First-principles data

gaseous ZnEt(OH), name: ethyl(hydroxo)zinc; PBE0-D3(BJ)//ωB97X-D3(BJ) (remark: not checked against measurements; the ion is at best metastable); adiabatic electron affinity: -0.13 eV; anion vertical detachment energy: 0.44 eV
gaseous TiCp(OMe)2, name: (cyclopentadienyl)dimethoxotitanium; r2SCAN-D4//ωB97X-D3(BJ) (remark: not checked against measurements; a ground state's spin is unsure; more diffuse functions might bind the anion more; the ion is at best metastable); adiabatic electron affinity: -0.10 eV; anion vertical detachment energy: 0.00 eV
gaseous Co(NO)(CNMe), name: (methyl isocyanide)(nitrosyl)cobalt; ωB97M-V//ωB97X-D3(BJ) (remark: not checked against measurements; spin-contaminated); adiabatic electron affinity: 1.00 eV
gaseous TeF3, name: tellurium trifluoride; CCSD(T)//ωB97X-D3(BJ); adiabatic electron affinity: 3.01 eV